## tetragonal LiLaO2 (I41/amd, No. 141)
DFT-HSE06 results
calculated band-gap energy: 4.37 eV

## rhombohedral Ba13O (R-3, No. 148)
DFT-r2SCAN results
calculated band-gap energy: 0.00 eV

## orthorhombic SrMgSnS4 (Ama2, No. 40)
DFT-HSE06 results
calculated band-gap energy: 3.63 eV

## monoclinic Ag2NiCl6 (C2/m, No. 12)
DFT-HSE06 results
calculated band-gap energy: 0.24 eV

## Cs2SiBr6 (Fm-3m)
DFT-HSE06 results
calculated band-gap energy: 2.71 eV

## rhombohedral TlIrSe2 (R-3m, No. 166)
r²SCAN+rVV10 results
calculated band-gap energy: 0.00 eV

## orthorhombic Li2BaTe2 (Pnma, No. 62)
DFT-HSE06 results
calculated band-gap energy: 2.43 eV

## orthorhombic Rb2CuSb (Cmcm, No. 63)
HSEsol results
calculated band-gap energy: 1.80 eV

## cubic Rb2NiCl6 (Fm-3m, No. 225)
DD-r²SCANH with spin-orbit coupling results
calculated band-gap energy: 2.64 eV

## cubic CsAg (P-43m, No. 215)
DFT-PBE results
calculated band-gap energy: 0.29 eV

## hexagonal Ti5Ga3 (P63/mcm, No. 193)
DFT-PBE results
calculated band-gap energy: 0.00 eV

## cubic Hg3Te2Cl2 (I213, No. 199)
DD-r²SCANH with spin-orbit coupling results
calculated band-gap energy: 2.99 eV
observed: band gap 3.0 eV

## tetragonal Hf2Al (I4/mcm, No. 140)
DFT-r2SCAN results
calculated band-gap energy: 0.00 eV

## stannite Cu2HgSnSe4 (I-42m)
DFT-HSE06 results
calculated band-gap energy: 0.32 eV
observed: band gap 0.17 eV (tetragonal)

## triclinic Sc2(SO3)(SO4)2 (P-1, No. 2)
DFT-r2SCAN results
calculated band-gap energy: 4.37 eV

## tetragonal Li2SrGeO4 (I-42m, No. 121)
GW (G0W0 from r²SCAN) results
calculated band-gap energy: 7.17 eV

## orthorhombic Ba4NAt4Cl (I222, No. 23)
DFT-HSE06 results
calculated band-gap energy: 2.51 eV

## monoclinic Na4BiAlO6 (C2, No. 5)
DD-r²SCANH with spin-orbit coupling results
calculated band-gap energy: 4.59 eV

## hexagonal Tl3BO3 (P-62m, No. 189)
DFT-HSE06 results
calculated band-gap energy: 1.78 eV

## orthorhombic Mn2Os (Pnma, No. 62)
DFT-r2SCAN results
calculated band-gap energy: 0.00 eV

## CuAlSnS4 (I-4)
DFT-HSE06 results
calculated band-gap energy: 2.30 eV

## high-temperature tetragonal La2NiO4
DFT-HSE06 results
calculated band-gap energy: 2.57 eV
observed: band gap 4.0 eV (K2NiF4 type)

## cubic NaSrCrH6 (F-43m, No. 216)
DFT-HSE06 results
calculated band-gap energy: 4.82 eV

## CaC2-type BaO2
GW (G0W0 from HSE06) results
calculated band-gap energy: 5.22 eV